Computed values

With DFT-PBEsol, we obtain for Hf2PdCu2 (space group I4/mmm, No. 139) a lowest optical-branch frequency at the BZ center (negative for an imaginary mode) of 77.82 cm-1.

With rSCAN, we obtain for SnHgS2 (space group R-3m, No. 166) a computed min. direct gap of 0.666 eV.